{"compound": "CdPt3", "space_group": "Pm-3m", "method": "PET-OMat-S (machine-learned potential)", "E_form [eV/atom]": -0.18}
{"compound": "SnS", "system": "sheet", "method": "PET-OMAD-S (machine-learned potential)", "E_form [eV/atom]": -0.41}
{"compound": "Hf2Ti2TaN5", "space_group": "Imm2", "method": "GGA-PBEsol", "E_form [eV/atom]": -1.72}
{"compound": "ordered Ga3.5Al0.5N3Sb", "space_group": "Pm", "method": "GGA-PBEsol", "E_form [eV/atom]": -0.20}
{"compound": "ordered Hg0.75Zn0.25Se", "space_group": "P3m1", "method": "revTPSS", "remark": "doubtful: it includes the strain energy of another functional's geometry", "E_form [eV/atom]": -0.24}
{"compound": "Cu2MnHfS4", "space_group": "I-42m", "method": "GGA-PBE", "remark": "not the ground state", "E_form [eV/atom]": -0.78}
{"compound": "PtIn2", "space_group": "Fm-3m", "method": "GGA-PBEsol", "E_form [eV/atom]": -0.48}
{"compound": "Sn2Pb3Ge5", "space_group": "I-4m2", "method": "GGA-PBE", "E_form [eV/atom]": 0.16}
{"compound": "V3Ga", "space_group": "Cmmm", "method": "r²SCAN", "E_form [eV/atom]": -0.13}
{"compound": "NbCo2", "space_group": "Fd-3m", "observed": "formation enthalpy -13.7 kcal/mol (298 K)", "method": "GGA-PBEsol", "E_form [eV/atom]": -0.20}
{"compound": "lithium zinc orthogermanate", "space_group": "C2/m", "method": "SevenNet-l3i5 (machine-learned potential)", "E_form [eV/atom]": -1.76}
{"compound": "ordered PbSe0.5Te0.5", "space_group": "P3m1", "method": "GGA-PBE", "E_form [eV/atom]": -0.37}
{"compound": "Sr2HfTaO6", "space_group": "C2/m", "method": "LDA", "E_form [eV/atom]": -3.72}
{"compound": "In8P7As", "space_group": "Cm", "method": "PBE+D3", "remark": "doubtful: it includes the strain energy of another functional's geometry", "E_form [eV/atom]": -0.14}
{"compound": "Rb2Sb2Ni2O7", "space_group": "P-3m1", "method": "PBE+U", "E_form [eV/atom]": -1.48}
{"compound": "BeNiO2", "space_group": "P3m1", "method": "GGA-PBE", "E_form [eV/atom]": -1.57}
{"compound": "Cr2S3O9", "space_group": "P63/m", "method": "PBE+U", "E_form [eV/atom]": -1.86}
{"compound": "CaLaAuSi3", "space_group": "Amm2", "method": "PET-MAD-S 1.6 (machine-learned potential)", "E_form [eV/atom]": -0.72}
{"compound": "Bi2V4O11", "space_group": "C2/m", "method": "PBE+U", "E_form [eV/atom]": -2.23}
{"compound": "L10 NiCu", "space_group": "P4/mmm", "method": "MACE-MPA-0 (machine-learned potential)", "E_form [eV/atom]": 0.05}
{"compound": "Nb2SeC", "space_group": "Imm2", "method": "r²SCAN", "remark": "doubtful: it includes the strain energy of another functional's geometry", "E_form [eV/atom]": -0.51}
{"compound": "Ba2ZrSnO6", "space_group": "P4/mmm", "method": "GGA-PBE", "E_form [eV/atom]": -2.78}
{"compound": "ordered InCl0.5I0.5", "space_group": "Amm2", "method": "LDA", "E_form [eV/atom]": -0.81}
{"compound": "lead sulphide", "space_group": "Cmcm", "observed": "PbS (Fm-3m): formation enthalpy -100 kJ/mol (298 K)", "method": "SevenNet-0 (machine-learned potential)", "remark": "doubtful: it includes the strain energy of another functional's geometry", "E_form [eV/atom]": -0.50}
{"compound": "Ir2CoNiSi4", "space_group": "Pm", "method": "r²SCAN", "remark": "doubtful: it includes the strain energy of another functional's geometry", "E_form [eV/atom]": -0.61}
{"compound": "IrCo2RuSi4", "space_group": "Pm", "method": "GGA-PBEsol", "E_form [eV/atom]": -0.65}
{"compound": "AgCu3O2", "space_group": "R-3m", "method": "GGA-PBEsol", "remark": "doubtful", "E_form [eV/atom]": -0.35}
{"compound": "carborundum", "space_group": "P63/mmc", "observed": "SiC (phase not stated): formation enthalpy -15 kcal/mol (298 K)", "method": "SCAN", "remark": "doubtful: it includes the strain energy of another functional's geometry", "E_form [eV/atom]": 0.55}
{"compound": "AlBAs2", "space_group": "C2/m", "method": "PET-OMAD-S (machine-learned potential)", "remark": "doubtful: it includes the strain energy of another functional's geometry", "E_form [eV/atom]": 0.02}
{"compound": "ordered Ga0.4Al0.6As", "space_group": "R3m", "method": "GGA-PBEsol", "E_form [eV/atom]": -0.39}
{"compound": "HfSi7C8", "space_group": "P3m1", "method": "PET-OMat-S (machine-learned potential)", "E_form [eV/atom]": -0.17}
{"compound": "AuGaO3", "space_group": "C2/c", "method": "GGA-PBE", "E_form [eV/atom]": -0.81}